An O atom (bonded to 3 In and 1 Zn; to 2 In and 1 Zn without the defect; 2.89 Å from the defect) at interstitial H (charge +1; as a hydroxyl; nearest metals Zn at 2.4 Å, Zn at 2.4 Å, Zn at 2.5 Å, In at 2.7 Å and Zn at 2.7 Å) in amorphous In-Zn oxide (In:Zn = 1:5) was studied in DFT (r2SCAN) (remark: such values missed their lab check; a learned potential made the glass), where its NQCC C_Q for ¹⁷O equals 2.87 MHz and its quadrupolar asymmetry parameter ηQ equals 0.41.

Within r2SCAN+rVV10//rev-vdW-DF2, the reaction WO(C2H5)F3* → WO(C2H4)F3* + H* on W(110) (remark: this method puts whole depositions too far uphill) is found to have a ΔrE for separately adsorbed species of -0.98 eV.

The reaction OH(surface) + HCl(g) → Cl(surface) + H2O(g) on Si(111), with one OH on each top Si atom, after replacing 0.9 OH per nm² by Cl (1.15 nm² cell) was studied in r2SCAN+rVV10 (remark: this method missed its lab check on metals), where its integral reaction energy at this coverage, averaged from zero coverage equals -0.20 eV.

Within HSE06 on HSE06+D3(BJ) geometries, an added F atom (bonded to 1 Hf at 1.91 Å; at the interface) at a Se vacancy with added 2 F (charge -2; 1.2 Å into the monolayer WSe2 from the interface) in a stack of a-HfO2-coated WSe2 monolayer (remark: one small model of the interface) is found to have a q_F (IAO, ground state) of -0.51 e.

An O atom (bonded to 2 In, 1 Ga and 1 Zn; to 1 In, 1 Ga and 1 Zn without the defect; 3.27 Å from the defect) at an O vacancy (charge 0; the missing O was bonded to 2 In and 2 Zn; nearest metals Zn at 1.6 Å, Zn at 1.7 Å, In at 2.0 Å, In at 2.3 Å and Ga at 3.3 Å) in amorphous oxide with a metal composition of In:Ga:Zn = 5:1:3 was studied in DFT (r2SCAN) (remark: not checked against measurements; a learned potential made the glass; the structure isn't a minimum in HSE06; with the core hole its sign may differ), where its initial-state O 1s core-level shift (CLS) from the mean O binding energy in the defect-free film equals 0.51 eV and its initial-state chemical shift of the O 1s XPS binding energy from the same atom's defect-free value equals 0.03 eV.

HCO(ads) → CH(ads) + O(ads) on HfN(100) with mixed Hf/N termination was studied in harmonic transition-state theory on rev-vdW-DF2 (remark: this method missed its lab check on barriers), where its log10(kf/s⁻¹) at 200 °C equals -1.1, its log10(kf/s⁻¹) at 300 °C equals 1.3, its log10(kf/s⁻¹) at 400 °C equals 3.0 and its base-10 logarithm of the per-site reverse rate constant in s⁻¹ at 300 °C and unit coverages equals 1.1.

Within rev-vdW-DF2//r2SCAN+rVV10, the reaction Zn* + Cl* + H2O(g) → Zn(OH)* + HCl(g) at a top Zn atom (originally bonded to 4 Cl) on (100) crystal face of the δ form of ZnCl2 (1.82 nm^2 surface supercell) (remark: not checked against measurements) is found to have a reaction energy ΔE for taking up the ligand of 0.40 eV.

Within LAK with a full core hole on r2SCAN geometries, an O atom (neighbours In at 2.00 Å (which has 4 O), In at 2.12 Å (6 O), In at 2.16 Å (6 O); 2.0 Å from the defect) at an O vacancy (charge +2; the missing O was bonded to 3 In and 1 Zn; nearest metals In at 2.0 Å, Zn at 2.4 Å, In at 2.5 Å, In at 2.6 Å and Zn at 3.2 Å) in a-In-Zn-O (cation ratio In:Zn = 2:1) (broadening = 1 eV, energy calibrated to expt. ZnO peak) (remark: not checked against measurements; a learned potential made the glass) is found to have a cross section at the 1st of 3 maxima in the O K-edge NEXAFS spectrum of 0.99 Mb, a σ_peak (O K-edge, 2nd of 3 peaks) of 0.55 Mb and a maximum cross-section of the 3rd of 3 peaks in the O K-edge absorption spectrum of 0.55 Mb.

Within r2SCAN+rVV10 on rescaled rev-vdW-DF2 geometries, a single H_Si defect in the first atomic layer of Ti5Si3(0001) (Si/Ti termination) (H off-centre in the vacancy, vacancy formation energy included) (remark: the same calculation in rev-vdW-DF2 missed its lab check on pure metals; the slab may have a lower magnetic state; not fully relaxed; metastable, as the impurity lies lower away from the site) is found to have a substitutional formation energy of H on the Si site relative to ½ H2(g) and bulk Si of 1.49 eV and a seg. energy (ref. like site at depth 5.1 Å, negative favors this site) of -1.63 eV.

An N atom (bonded to 2 C and Ta, and to Al of the surface) of intact adsorbed Ta(NMe2)5 on amorphous Al2O3 with 7.2 OH per nm² (coverage 0.45 per nm²) was studied in r2SCAN ΔSCF on r2SCAN+rVV10 geometries (remark: its lab check passed, but had no case like this; one small patch, and a learned potential made the glass; the surface is metastable, as it has a lower form; partly dissociated, with a bond stretched by over 18%; at best metastable, as a reacted form is lower; a bond of the surface opens), where its N 1s binding energy (referenced to the vacuum level of the adsorbate-free surface, calibrated to one measured line) equals 403.13 eV.

Within hybrid DFT (HSE06), S on O's site next to interstitial H in monoclinic HfO2 (P21/c) (charge 0, spin 1/2, on the O site with 3 Hf at a mean 2.08 Å, about C1 symmetry, nucleus: O with 3 Hf at 2.05 to 2.13 Å and 1 H at 2.20 Å, 2.2 Å from the atom with the most spin) (remark: this charge is never the stable one) is found to have a Fermi contact hyperfine coupling a_iso of ¹⁷O of -23.2 MHz, a ¹⁷O anisotropic hfi parameter (A∥ − a)/2 of -6.85 MHz, a quadrupolar coupling constant χ of oxygen-17 of 1.13 MHz, an electric field gradient asymmetry parameter of 0.54, a ∫(ρ↑ − ρ↓) dV over the atom's Voronoi cell of 0.039 electrons and a spin-up minus spin-down s occupation in the atom's PAW sphere of 0.003 electrons.

The etch step (*O)SiF3 + HCl(g) + NH3(g) → *OH + NH3(g) + SiClF3(g) (HCl breaking the last Si-O back bond, with NH3 as the proton's relay; once the site has reacted with 2 HF) on a-SiO2 (4.1 OH/nm²) (at the Si atom initially coordinated to three F at 1.56, 1.57 and 1.57 Å and one O at 1.60 Å, breaking the 1.60 Å bond, 1.45 nm² supercell) was studied in rev-vdW-DF2//r2SCAN+rVV10 (remark: r2SCAN+rVV10 missed its lab check on barriers; a barrierless path may exist; a higher saddle may lie on the way; one patch of a glass that a learned potential made; one site of one small amorphous model; the product is barely a minimum; the saddle covers only a later part of the step; the saddle covers only part of the step; the surface is metastable, as it has a lower form), where its Ea,rev (from adsorbed products) equals 0.00 eV.

cyclo[CCHCH2CHCHCHCHCH] adsorbed on Rh(100) was studied in optB88-vdW//rev-vdW-DF2 (remark: the same calculation in rev-vdW-DF2 missed its lab check), where its formation energy referenced to gas-phase CH4 and H2 equals 6.64 eV.

K at an interstitial site (K_i) in cubic ZnS was studied in DFT (r2SCAN) (remark: this charge state isn't settled), where its minimum K–S interatomic distance in charge state 0 equals 2.65 Å.

Within DFT (r2SCAN), Pd on Zr's site in Pb2ZrTiO6 (R3m) (remark: a lower state may be missing; the spin is unsure) is found to have a number of singly occupied orbitals in the +5 charge state of 1.

interstitial carbon near the Si(001)/SiO2 interface (model 2) (1.3 Å into the Si from interface 1, bonded to 3 Si at charge +1, bonded to 3 Si at charge -2, Fermi level at the VBM of Si, against graphite) was studied in DFT (r2SCAN) (remark: one site in one model; includes a wider rearrangement of the stack; the defect moves or rebonds away from this site; not checked against measurements), where its formation energy, charge state +1 equals 2.30 eV.

Ti solute in Ni2Si (Pnma) (chemical-potential range limited by precipitation of the pure elements or by vacancies forming spontaneously, without other compounds as competing phases) was studied in RPBE on r2SCAN geometries (remark: not checked against measurements; this route is in doubt), where its Ni-rich equilibrium activation enthalpy of interstitial diffusion, with its most stable site as the zero of energy equals 4.86 eV and its Si-rich equilibrium activation enthalpy of interstitial diffusion, with its most stable site as the zero of energy equals 4.42 eV.

The band of the skeletal bend at CH bonded to two C, Pt and Ru (mixed with the bend of CH bonded to two C, Pt and Ru; the higher in wavenumber of 2 such; one mode per cell) at the reacting site after the step Pt(MeCp)Me3 → C9H15Pt* + H* (Pt(MeCp)Me3 dissociates at a C-H bond of the ring's methyl) on Ru(0001) with no preadsorbed species (supercell cross-section 1.0 nm²) was studied in r2SCAN+rVV10 (remark: the product may have lower forms), where its participation of the named motion in the band equals 21 %.

Within DD-PBE0 on HSE06 geometries, a W dopant on a Si site (WSi) in beta-SiC (3C polytype, charge +1, spin 1/2, about D2d symmetry, nucleus: W with 4 C at 1.99 Å, part of the defect and with the most spin) (remark: transition-metal guests' couplings missed their lab check; the orbital term is left out, and may be large; the isotropic part lacks core polarization) is found to have an axial hyperfine parameter b for ¹⁸³W (with A∥ = a + 2b) of -25.9 MHz.

Within ωB97X-D3(BJ), gaseous LaCp2Br⁻ (doublet, anion of: bromobis(cyclopentadienyl)lanthanum) is found to have a Hirshfeld spin population ρ_spin(Br) of 0.01.

Within r2SCAN on r2SCAN+rVV10 geometries, a C atom (in C3H7O; bonded to 3 H and C; one of 2 alike) of the adsorbed product of the step Ti(OiPr)4 → Ti(OiPr)3* + OiPr* on clean TiN(100) surface (surface coverage 0.86 nm⁻²) (remark: not fully relaxed in its magnetic state; the product may have lower forms) is found to have a ground-state Bader charge of C of 0.11 e and an initial-state C 1s CLS range over like atoms (max − min) of 0.30 eV.

The band of the rock of PH2 bonded to Si (one mode per cell) at the reacting site after the step PH3(g) → PH2* + H* (at the two atoms of one dimer (bare Si and bare Si)) on clean Si0.75Ge0.25(001)-(2×1) surface (supercell cross-section 2.4 nm²) was studied in DFT (PBEsol) (remark: the product may have lower forms), where its ν̃_harm equals 659 1/cm.

Within DD-PBE0 on r2SCAN geometries, interstitial Mo in amorphous ZrSiO4 (in charge state +4, EF = (E_VBM + E_CBM)/2, averaged over the most favourable site per cell) (remark: not checked against measurements; a learned potential made the glass) is found to have a solution energy relative to a free molybdenum atom of -4.42 eV.

the aqueous cleavage of the Nb-O bond of NbO(OH)2-ONbO(OH)2 (a cluster model of Nb2O5) by HF2⁻ (3 further explicit waters, etchant at 1 mol/L, a path on which the metal first binds the new group) was studied in ωB97M-V/SMD//B3LYP-D4 (remark: this method missed its lab check; includes the metal's uptake of water; the metal may hold too few waters; forms with a further bridge, which can be much lower, were left out), where its Gibbs energy change ΔG for forming the prereaction complex from the separated reactants at 25 °C equals -27.4 kJ/mol, its Gibbs free energy of TS2 (Nb–F bond formation) relative to the separated reactants at 25 °C equals -48.6 kJ/mol, its Gibbs free energy of the second intermediate (bond intact, new non-water ligand on the metal) relative to the separated reactants at 25 °C equals -106.3 kJ/mol and its Gibbs free energy of the product complex relative to the separated reactants at 25 °C equals -84.4 kJ/mol.